Computed values

With r2SCAN+SOC, we obtain for a neutral Ga monovacancy in monoclinic Al3Ga2ScN6 (C2/m) (relative to the pure elements, supercell of 36 atoms) (remark: doubtful: it includes the strain energy of another functional's geometry) a ΔEf of 5.30 eV.

With MACE-MPA-0 (machine-learned potential), we obtain for a neutral Si-on-Co antisite (site 2 of 2) in Co3NiSi8 (Cmmm) (24-atom cell, from the pure elements) a ΔEf of 3.14 eV.

Calculations on a neutral S vacancy in Cd2STe (P3m1) (under -0.75% of biaxial strain in the (0001) plane (on the ordered crystal's own axes), 36-atom cell, from the pure elements) with DFT-PBEsol yield a ΔEf of 2.63 eV.

With DFT-PBEsol, we obtain for a neutral Ti monovacancy in hexagonal NbTiB4 (P6/mmm) (relative to the pure elements, supercell of 24 atoms) a ΔEf of 4.38 eV.

With SevenNet-l3i5 (machine-learned potential), we obtain for a neutral Nb vacancy in TaNbW2 (P2/m) (32-atom cell, from the pure elements) a ΔEf of 2.56 eV.

Calculations on a neutral Mo vacancy in WMoTe4 (Pmma) (24-atom cell, from the pure elements) with optB88-vdW yield a ΔEf of 2.86 eV.

With DFT (LDA), we obtain for a neutral Ta interstitial in TaNbC (P3m1) (27-atom cell, from the pure elements) (remark: doubtful: it includes the strain energy of another functional's geometry) a ΔEf of 5.91 eV.

With DFT-PBE, we obtain for a neutral C vacancy in Ge2Si5C (Pm) (32-atom cell, from the pure elements) a ΔEf of -1.26 eV.

Calculations on neutral vanadium on the Si site in A15 trivanadium silicide (Pm-3n) (Si-rich limit, 32-atom supercell) with DFT (r2SCAN) (remark: doubtful: it includes the strain energy of another functional's geometry) yield a ΔEf of 2.36 eV.

Calculations on neutral interstitial H in cubic In4P3Sb (P-43m) (relative to the pure elements, supercell of 32 atoms) with SevenNet-l3i5 (machine-learned potential) yield a ΔEf of 0.73 eV.

With revPBE+D3(BJ), we obtain for a neutral Li interstitial in SbI3 (P-31m) (24-atom cell, I-rich) a ΔEf of -1.22 eV.

Calculations on a neutral S monovacancy in rhombohedral Al2CS (R3m) (28-atom supercell, -2% in-plane biaxial strain, (0001)-oriented in the ordered crystal's frame, pure-element reservoirs) with PET-OMat-S+D3(BJ) (machine-learned potential) yield a ΔEf of 3.48 eV.

Calculations on a neutral O monovacancy (next to 2 Ir) in tetragonal IrWO6 (P4/mmm) (relative to the pure elements, supercell of 32 atoms) with DFT-PBE yield a ΔEf of 2.37 eV.

Calculations on a neutral P monovacancy (next to 1 Al and 3 Ga) in trigonal AlGaP2 (P3m1) (relative to the pure elements, supercell of 36 atoms) with MACE-MPA-0 (machine-learned potential) yield a ΔEf of 2.98 eV.

Calculations on neutral interstitial Li in aluminum arsenide (AlAs) (As-rich limit, 32-atom supercell) with PBE+D3(BJ) (remark: doubtful: it includes the strain energy of another functional's geometry) yield a ΔEf of 0.35 eV.

With DFT-PBE, we obtain for a neutral N interstitial in β-silicon nitride (N-rich limit, 28-atom supercell) (remark: doubtful) a ΔEf of 5.13 eV.